formula & space group & system & theory & remark & result \\
\hline
RuCuSn4 & I4/mcm & 119Sn Mössbauer spectrum & DFT-r2SCAN & - & Sn isomer shift δ (vs. CaSnO$_3$ or SnO$_2$) 2.04 mm/s; electric quadrupole splitting at the tin nucleus -0.91 mm/s; main component V$_{zz}$ of the EFG tensor at Sn 9.78 ×10²¹ V/m²; asymmetry parameter η of the Sn EFG tensor 0.90 \\
Na5Os3O12 & P31m & - & DFT-r2SCAN & - & density of states at the Fermi energy 0.18 per eV per atom \\
PuIBrCl & Imm2 & - & r2SCAN+rVV10 & - & spin splitting between the valence band edges 1.32 eV; energy separation between the spin-up and spin-down conduction band minima 1.67 eV \\
In$_2$Au$_7$AgSb$_2$ & C2/m & - & DFT-r2SCAN & - & ⟨V$_{Bader}$⟩(Ag) 15.4 Å^3; ⟨V$_{Bader}$⟩(Au) 21.6 Å^3; ⟨V$_{Bader}$⟩(In) 21.5 Å^3; ⟨V$_{Bader}$⟩(Sb) 25.5 Å^3 \\
NpInK$_2$Cl$_6$ & C2/m & - & r2SCAN+rVV10 & - & electron effective mass m$_n$* (density of states) 15 m_e; effective density of states in the conduction band at 300 K 1.5e+21 cm⁻³; CB1–CB2 separation within the CBM spin channel 0.05 eV; energy separation to the opposite-spin conduction band minimum 0.76 eV; hole effective mass 15 m_e; DOS effective mass m*$_{DOS}$ (holes) 12 m_e \\
AlZn$_3$Mg$_4$Sr$_2$ & P$\bar{4}$m2 & - & DFT-r2SCAN & - & plasma energy 5.36 eV; RMS Fermi velocity 6.99 ×10⁵ m/s; interconnect figure of merit ρλ 12.6 ×10⁻¹⁶ Ω m²; ħω_p,min 4.36 eV; largest principal plasma frequency 5.80 eV; product of resistivity and electron mean free path along the most favourable axis 10.6 ×10⁻¹⁶ Ω m² \\
Li5WO5 & C2/m & - & r2SCAN+U shifted to the HSE06 gap & - & index of refraction at 30° to the a-axis for a wavelength of 589 nm 1.96; refractive index n for 589 nm light polarised at 50° to the c axis 2.07; refractive index at 589 nm for light polarized along b 2.25 \\
Ru$_2$Mn$_2$Cu$_3$CaO$_{12}$ & C2/m & - & r2SCAN+U & - & density of states at the Fermi energy 0.14 per eV per atom \\
MgPtPuO6 & P-31c & - & DFT-r2SCAN & - & valence-band hole effective mass within the ab plane 14 m_e \\
C$_{14}$H$_{13}$F$_3$O$_5$ & P$\bar{1}$ & - & r2SCAN+rVV10 & - & energy above the hull (EAH) 265 meV atom⁻¹; cohesive energy of the solid 4.94 eV atom⁻¹; crystal density 1.67 g/cm3 \\
Pr$_5$B$_2$C$_5$ & P4/ncc & - & DFT-r2SCAN & 4f levels left out & calculated energy band gap 0.00 eV \\
K2Mg5In3 & I4/mmm & - & DFT-r2SCAN & - & PDOS(E$_F$) of indium 5s orbitals per eV per atom of In 0.035; PDOS(E$_F$) of indium 5p orbitals per eV per atom of In 0.78 \\
Mn3WO6 & R-3 & - & DFT-HSE06 & - & calculated direct gap E$_g$^dir 2.86 eV; calculated E$_g$^SOC 2.63 eV \\
Pd$_3$Mn$_2$ & I4/mmm & - & DFT-r2SCAN & - & volume dependence of the magnetic moment, ∂ln m/∂ln V 0.39; bulk modulus 146 GPa \\
InPd$_5$As & P4/mmm & - & DFT-r2SCAN & - & worst-axis resistivity scaling figure of merit ρ$_0$ × λ 38.3 ×10⁻¹⁶ Ω m² \\
NiGdGe$_3$ & Cmmm & - & DFT-r2SCAN & - & maximum integrated spin magnetization within an atomic sphere 7.10 μB \\
Y3MgCu2 & P4/mmm & - & DFT-r2SCAN & - & worst-axis resistivity scaling figure of merit ρ$_0$ × λ 22.0 ×10⁻¹⁶ Ω m² \\
Ni2ZnSi2 & P-3m1 & - & DFT-r2SCAN & - & ratio of absorption cross-section to particle volume for a small sphere suspended in water at wavelengths of 400 to 700 nm 13 μm²/μm³; ratio of absorption cross-section to particle volume for a small sphere suspended in water at wavelengths of 700 to 1350 nm 7.9 μm²/μm³ \\
C2H6CdO6 & P21/c & - & r2SCAN + SOC & - & spin splitting ΔE$_{VB}$ 0.00 meV; linear-in-k valence-band spin-splitting parameter 0.00 eV Å; spin-orbit-induced spin splitting in the conduction band 0.00 meV; SOC-induced spin-splitting parameter α (conduction band) 0.00 eV Å \\
PtNi$_2$Mn & I$\bar{4}$m2 & - & DFT-r2SCAN & - & mean atomic volume 12.5 Å3/atom \\
NpNiCsSe$_3$ & P2$_1$/m & 237Np Mössbauer parameters & r2SCAN+rVV10 & - & isomeric shift of Np referred to NpAl$_2$ 11 mm/s \\
Hf6InAl & P4/mmm & - & DFT-r2SCAN & - & DOS at E$_F$ with SOC 0.76 per eV per atom \\
MnTi4N5 & I4/mmm & - & DFT-r2SCAN & metallic, and in good metals electrons carry most of the heat & Pugh's ductility index (B/G) 1.48; longitudinal wave speed c$_L$ 9.61 km/s; v$_t$ 5.73 km/s; average elastic wave velocity v$_m$ 6.34 km/s; θ$_D$ 892 K; κ$_{min}$ 2.6 W m-1 K-1 \\
In$_4$Rh$_2$La & Pnma & - & DFT-r2SCAN & - & mean net atomic charge of La from Bader analysis 1.43 e; mean net atomic charge of Rh from Bader analysis -1.09 e; mean net atomic charge of In from Bader analysis 0.19 e \\
Al$_{12}$Mg$_{16}$Sr & I$\bar{4}$3m & - & DFT-r2SCAN & - & mean atomic volume 20.2 Å3/atom \\
RbYHg2F8 & C2/m & - & DFT-HSE06 & - & calculated energy band gap 4.45 eV \\
Cu2CrSiS4 & I-42m & - & DFT-r2SCAN & - & band gap pressure coefficient -3.5 meV/GPa; calculated band gap volume deformation potential 0.29 eV; calculated a$_V$ (lowest direct gap) 0.19 eV; volume dependence of the magnetic moment, ∂ln m/∂ln V 0.22; bulk modulus 82.2 GPa \\
C$_2$H$_{10}$N$_{12}$O & P$\bar{1}$ & - & DFT-HSE06 & - & calculated energy band gap 4.64 eV \\
Cs2TlSb2Cl9 & P-3m1 & - & DFT-r2SCAN & - & r²SCAN energy gap without spin-orbit interaction 2.47 eV \\
InNi$_2$CoB & P4/mmm & - & DFT-r2SCAN & - & number of electrons in occupied 5p states per In atom 2.3; In 5p-band center vs. E$_F$ (occupied states) -3.84 eV; number of electrons in occupied 2p states per B atom 2.8; B 2p-band center vs. E$_F$ (occupied states) -4.70 eV \\
CdF$_4$ & C2/m & - & r2SCAN + SOC & - & spin splitting ΔE$_{VB}$ 0.00 meV; linear-in-k valence-band spin-splitting parameter 0.00 eV Å; spin-orbit-induced spin splitting in the conduction band 0.00 meV; SOC-induced spin-splitting parameter α (conduction band) 0.00 eV Å \\
GdSrF$_5$ & C2/c & - & DFT-HSE06 & - & calculated direct gap E$_g$^dir 9.27 eV \\